Relaxed structures from a DFT study of CH2CHCCH adsorbed on Rh(100)

They can include metastable forms and reference structures, such as a clean host or a free molecule. Learned potentials proposed many of the starting structures, and made any amorphous part.

A slab (C4H4Rh80), relaxed in rev-vdW-DF2 with the first 48 atoms held:
88
Lattice="10.7803 0 0 0 10.7803 0 0 0 22.5" pbc="T T F"
Rh 0 0 6
Rh 2.695 0 6
Rh 5.39 0 6
Rh 8.085 0 6
Rh 0 2.695 6
Rh 2.695 2.695 6
Rh 5.39 2.695 6
Rh 8.085 2.695 6
Rh 0 5.39 6
Rh 2.695 5.39 6
Rh 5.39 5.39 6
Rh 8.085 5.39 6
Rh 0 8.085 6
Rh 2.695 8.085 6
Rh 5.39 8.085 6
Rh 8.085 8.085 6
Rh 1.347 1.347 7.906
Rh 4.043 1.347 7.906
Rh 6.738 1.347 7.906
Rh 9.433 1.347 7.906
Rh 1.347 4.043 7.906
Rh 4.043 4.043 7.906
Rh 6.738 4.043 7.906
Rh 9.433 4.043 7.906
Rh 1.347 6.738 7.906
Rh 4.043 6.738 7.906
Rh 6.738 6.738 7.906
Rh 9.433 6.738 7.906
Rh 1.347 9.433 7.906
Rh 4.043 9.433 7.906
Rh 6.738 9.433 7.906
Rh 9.433 9.433 7.906
Rh 0 0 9.811
Rh 2.695 0 9.811
Rh 5.39 0 9.811
Rh 8.085 0 9.811
Rh 0 2.695 9.811
Rh 2.695 2.695 9.811
Rh 5.39 2.695 9.811
Rh 8.085 2.695 9.811
Rh 0 5.39 9.811
Rh 2.695 5.39 9.811
Rh 5.39 5.39 9.811
Rh 8.085 5.39 9.811
Rh 0 8.085 9.811
Rh 2.695 8.085 9.811
Rh 5.39 8.085 9.811
Rh 8.085 8.085 9.811
Rh 1.339 1.335 11.718
Rh 4.039 1.345 11.724
Rh 6.735 1.345 11.733
Rh 9.429 1.343 11.739
Rh 1.34 4.047 11.722
Rh 6.743 4.05 11.719
Rh 9.435 4.043 11.73
Rh 4.035 4.054 11.733
Rh 1.358 6.731 11.74
Rh 4.052 6.741 11.749
Rh 6.734 6.737 11.741
Rh 9.429 6.738 11.729
Rh 1.342 9.426 11.725
Rh 4.043 9.439 11.748
Rh 6.737 9.431 11.732
Rh 9.432 9.438 11.738
Rh 0.004 2.697 13.548
Rh 8.11 2.699 13.545
Rh 2.712 0.009 13.647
Rh 2.641 2.681 13.589
Rh 5.482 2.723 13.6
Rh 2.666 5.407 13.577
Rh 5.366 5.365 13.642
Rh 8.078 5.394 13.557
Rh 10.768 5.39 13.553
Rh 0.001 8.084 13.555
Rh 2.685 8.095 13.556
Rh 5.398 8.091 13.562
Rh 8.079 8.089 13.555
Rh 0.011 10.775 13.556
Rh 8.07 10.775 13.557
Rh 5.36 0.021 13.655
C 4.004 2.221 14.998
C 4.007 0.793 15.059
C 4.513 4.675 15.491
H 3.411 4.899 15.517
C 4.802 3.242 15.61
H 4.007 0.263 16.027
H 5.039 5.317 16.211
H 5.579 2.944 16.326

A slab (C4H4Rh80), relaxed in rev-vdW-DF2 with the first 48 atoms held:
88
Lattice="10.7803 0 0 0 10.7803 0 0 0 22.5" pbc="T T F"
Rh 0 0 6
Rh 2.695 0 6
Rh 5.39 0 6
Rh 8.085 0 6
Rh 0 2.695 6
Rh 2.695 2.695 6
Rh 5.39 2.695 6
Rh 8.085 2.695 6
Rh 0 5.39 6
Rh 2.695 5.39 6
Rh 5.39 5.39 6
Rh 8.085 5.39 6
Rh 0 8.085 6
Rh 2.695 8.085 6
Rh 5.39 8.085 6
Rh 8.085 8.085 6
Rh 1.347 1.347 7.906
Rh 4.043 1.347 7.906
Rh 6.738 1.347 7.906
Rh 9.433 1.347 7.906
Rh 1.347 4.043 7.906
Rh 4.043 4.043 7.906
Rh 6.738 4.043 7.906
Rh 9.433 4.043 7.906
Rh 1.347 6.738 7.906
Rh 4.043 6.738 7.906
Rh 6.738 6.738 7.906
Rh 9.433 6.738 7.906
Rh 1.347 9.433 7.906
Rh 4.043 9.433 7.906
Rh 6.738 9.433 7.906
Rh 9.433 9.433 7.906
Rh 0 0 9.811
Rh 2.695 0 9.811
Rh 5.39 0 9.811
Rh 8.085 0 9.811
Rh 0 2.695 9.811
Rh 2.695 2.695 9.811
Rh 5.39 2.695 9.811
Rh 8.085 2.695 9.811
Rh 0 5.39 9.811
Rh 2.695 5.39 9.811
Rh 5.39 5.39 9.811
Rh 8.085 5.39 9.811
Rh 0 8.085 9.811
Rh 2.695 8.085 9.811
Rh 5.39 8.085 9.811
Rh 8.085 8.085 9.811
Rh 1.354 1.342 11.726
Rh 6.733 1.34 11.722
Rh 9.445 1.338 11.717
Rh 4.05 1.359 11.741
Rh 1.34 4.043 11.748
Rh 6.726 4.035 11.733
Rh 9.435 4.04 11.724
Rh 4.039 4.052 11.749
Rh 1.349 6.737 11.732
Rh 4.043 6.734 11.741
Rh 6.73 6.742 11.719
Rh 9.434 6.735 11.733
Rh 1.342 9.432 11.738
Rh 4.042 9.429 11.73
Rh 6.737 9.434 11.731
Rh 9.437 9.429 11.739
Rh 8.084 0.003 13.548
Rh 8.081 8.109 13.545
Rh 0.005 0.011 13.556
Rh 2.696 0.001 13.555
Rh 8.101 2.637 13.585
Rh 2.684 2.686 13.556
Rh 5.373 2.666 13.582
Rh 10.771 2.713 13.647
Rh 2.688 5.398 13.562
Rh 5.412 5.367 13.641
Rh 8.056 5.482 13.602
Rh 0.005 8.07 13.557
Rh 2.692 8.079 13.555
Rh 5.386 8.078 13.557
Rh 5.39 10.769 13.553
Rh 10.758 5.36 13.656
C 8.554 4 14.996
C 9.982 4.008 15.059
H 5.887 3.367 15.497
C 6.092 4.477 15.473
C 7.52 4.784 15.604
H 10.511 4.009 16.027
H 5.436 4.982 16.197
H 7.802 5.56 16.329

A slab (C4H4Rh80), relaxed in rev-vdW-DF2 with the first 48 atoms held:
88
Lattice="10.7803 0 0 0 10.7803 0 0 0 22.5" pbc="T T F"
Rh 0 0 6
Rh 2.695 0 6
Rh 5.39 0 6
Rh 8.085 0 6
Rh 0 2.695 6
Rh 2.695 2.695 6
Rh 5.39 2.695 6
Rh 8.085 2.695 6
Rh 0 5.39 6
Rh 2.695 5.39 6
Rh 5.39 5.39 6
Rh 8.085 5.39 6
Rh 0 8.085 6
Rh 2.695 8.085 6
Rh 5.39 8.085 6
Rh 8.085 8.085 6
Rh 1.347 1.347 7.906
Rh 4.043 1.347 7.906
Rh 6.738 1.347 7.906
Rh 9.433 1.347 7.906
Rh 1.347 4.043 7.906
Rh 4.043 4.043 7.906
Rh 6.738 4.043 7.906
Rh 9.433 4.043 7.906
Rh 1.347 6.738 7.906
Rh 4.043 6.738 7.906
Rh 6.738 6.738 7.906
Rh 9.433 6.738 7.906
Rh 1.347 9.433 7.906
Rh 4.043 9.433 7.906
Rh 6.738 9.433 7.906
Rh 9.433 9.433 7.906
Rh 0 0 9.811
Rh 2.695 0 9.811
Rh 5.39 0 9.811
Rh 8.085 0 9.811
Rh 0 2.695 9.811
Rh 2.695 2.695 9.811
Rh 5.39 2.695 9.811
Rh 8.085 2.695 9.811
Rh 0 5.39 9.811
Rh 2.695 5.39 9.811
Rh 5.39 5.39 9.811
Rh 8.085 5.39 9.811
Rh 0 8.085 9.811
Rh 2.695 8.085 9.811
Rh 5.39 8.085 9.811
Rh 8.085 8.085 9.811
Rh 1.351 1.345 11.74
Rh 4.044 1.347 11.73
Rh 6.734 1.349 11.726
Rh 9.44 1.345 11.734
Rh 1.34 4.047 11.75
Rh 4.036 4.045 11.735
Rh 6.741 4.043 11.727
Rh 9.435 4.048 11.74
Rh 1.351 6.733 11.737
Rh 4.04 6.746 11.732
Rh 6.734 6.736 11.726
Rh 9.429 6.733 11.722
Rh 1.347 9.436 11.742
Rh 4.043 9.442 11.725
Rh 6.739 9.434 11.729
Rh 9.435 9.427 11.728
Rh 5.411 8.083 13.546
Rh 8.069 8.085 13.544
Rh 5.395 0.006 13.552
Rh 8.077 0.003 13.55
Rh 10.748 0.029 13.564
Rh 2.701 2.675 13.556
Rh 5.389 2.697 13.554
Rh 8.084 2.692 13.552
Rh 10.773 2.702 13.558
Rh 0.015 5.426 13.641
Rh 2.718 5.372 13.552
Rh 5.402 5.386 13.552
Rh 8.082 5.388 13.557
Rh 10.696 8.087 13.627
Rh 2.671 10.771 13.648
Rh 2.799 8.05 13.659
C 1.328 8.434 15.07
C 2.179 9.523 15.161
C 0.598 6.061 15.596
H 1.654 5.731 15.687
C 0.423 7.511 15.669
H 2.685 9.776 16.106
H 10.716 5.484 16.256
H 10.435 7.902 16.348

A slab (C4H4Rh80), relaxed in rev-vdW-DF2 with the first 48 atoms held:
88
Lattice="10.7803 0 0 0 10.7803 0 0 0 22.5" pbc="T T F"
Rh 0 0 6
Rh 2.695 0 6
Rh 5.39 0 6
Rh 8.085 0 6
Rh 0 2.695 6
Rh 2.695 2.695 6
Rh 5.39 2.695 6
Rh 8.085 2.695 6
Rh 0 5.39 6
Rh 2.695 5.39 6
Rh 5.39 5.39 6
Rh 8.085 5.39 6
Rh 0 8.085 6
Rh 2.695 8.085 6
Rh 5.39 8.085 6
Rh 8.085 8.085 6
Rh 1.347 1.347 7.906
Rh 4.043 1.347 7.906
Rh 6.738 1.347 7.906
Rh 9.433 1.347 7.906
Rh 1.347 4.043 7.906
Rh 4.043 4.043 7.906
Rh 6.738 4.043 7.906
Rh 9.433 4.043 7.906
Rh 1.347 6.738 7.906
Rh 4.043 6.738 7.906
Rh 6.738 6.738 7.906
Rh 9.433 6.738 7.906
Rh 1.347 9.433 7.906
Rh 4.043 9.433 7.906
Rh 6.738 9.433 7.906
Rh 9.433 9.433 7.906
Rh 0 0 9.811
Rh 2.695 0 9.811
Rh 5.39 0 9.811
Rh 8.085 0 9.811
Rh 0 2.695 9.811
Rh 2.695 2.695 9.811
Rh 5.39 2.695 9.811
Rh 8.085 2.695 9.811
Rh 0 5.39 9.811
Rh 2.695 5.39 9.811
Rh 5.39 5.39 9.811
Rh 8.085 5.39 9.811
Rh 0 8.085 9.811
Rh 2.695 8.085 9.811
Rh 5.39 8.085 9.811
Rh 8.085 8.085 9.811
Rh 1.349 1.345 11.723
Rh 4.041 1.348 11.722
Rh 6.735 1.347 11.722
Rh 9.433 1.348 11.725
Rh 1.357 4.033 11.715
Rh 4.043 4.048 11.733
Rh 6.735 4.044 11.723
Rh 9.434 4.049 11.731
Rh 1.345 6.734 11.728
Rh 4.045 6.737 11.74
Rh 9.422 6.754 11.745
Rh 1.34 9.43 11.73
Rh 4.037 9.429 11.732
Rh 6.742 9.421 11.739
Rh 9.431 9.435 11.747
Rh 6.743 6.742 11.752
Rh 5.385 0.009 13.549
Rh 8.081 0.044 13.539
Rh 0.008 2.683 13.546
Rh 5.394 2.696 13.549
Rh 8.081 2.696 13.543
Rh 0.01 0.009 13.551
Rh 2.69 0 13.551
Rh 2.693 2.693 13.551
Rh 0.005 5.365 13.618
Rh 2.687 5.381 13.55
Rh 5.399 5.378 13.553
Rh 8.108 5.383 13.636
Rh 0.014 8.069 13.642
Rh 2.673 8.087 13.551
Rh 5.343 8.089 13.554
Rh 7.979 8.166 13.797
C 9.492 5.975 15.068
C 9.517 7.395 15.066
C 8.724 8.365 15.784
C 7.332 8.105 15.922
H 9.468 5.407 16.012
H 9.146 9.338 16.048
H 6.976 7.083 16.067
H 6.687 8.898 16.305
